Calculated properties

BaCu₃ [R3̄m] by r2SCAN+SOC => electronic DOS in a window of about ±0.2 eV centered on the Fermi energy 0.428 states/eV per atom
TiMoReS₆ [Cm], pressure: 4.5 GPa by rVV10 => electronic DOS in a window of about ±0.2 eV centered on the Fermi energy 0.207 states/eV per atom
ScIr₂AgB₂ [Cmmm] by r2SCAN+D3(BJ)-ATM => electronic DOS in a window of about ±0.2 eV centered on the Fermi energy 0.423 states/eV per atom
ZrPd₂Au [I4/mmm], pressure: 20 GPa by LDA => electronic DOS in a window of about ±0.2 eV centered on the Fermi energy 0.291 states/eV per atom, Fermi-surface average of v_F 6.357 10⁵ m/s